Computed values

r2SCAN run on Zn2HgMgTe4 [P3m1], (0001) biaxial strain, ε∥ = -3%, ε⊥ = 0 finished: strain-induced change in total energy = 18.78 meV/atom, mean in-plane stress (negative in compression) = -3.388 GPa
HSE06 run on ordered Hg0.5Zn0.5S [P3m1] finished: calculated electronic band gap = 1.25 eV
r2SCAN run on Hg2Cd2MgTe5 [R3m], (0001) biaxial strain, ε = +1% finished: perpendicular strain ε⊥ along the (0001) normal = -0.802 %
PET-OMat-S (machine-learned potential) run on bismuth oxysulfide (Bi2O2S) [P-3m1], (0001) biaxial strain, ε∥ = +2%, ε⊥ = 0 (remark: without LO-TO splitting) finished: top zone-centre optical mode = 373 cm^-1
PET-OMat-S (machine-learned potential) run on Al4InSbAs4 [Imm2], (001) biaxial strain, ε = +1.5% finished: strain-induced change in total energy = 3.133 meV/atom, mean in-plane stress (negative in compression) = 1.275 GPa
MS1 run on MoZrSi4C6 [Pmm2] finished: volume = 11.7 Å³/atom
MACE-MPA-0 (machine-learned potential) run on SnMg4GeO8 [F-43m] finished: bulk modulus B0 = 154 GPa
r2SCAN run on cadmium gallate spinel finished: formation enthalpy = -1.86 eV atom⁻¹ [experiment: formation enthalpy -324.1 kcal/mol (298 K)]